crystal  space group  system  method  remark  result
BaGa  P63/mmc  neutral Ga-on-Ba antisite, 24-atom cell  HSEsol  doubtful  density of states within about 0.4 eV of the Fermi energy 0.609 states/eV per atom
TaMo₃ReS₁₀  Cm  2D sheet, number of layers: 1  r²SCAN+D3(BJ)  -  energy of cleavage 0.45 J/m2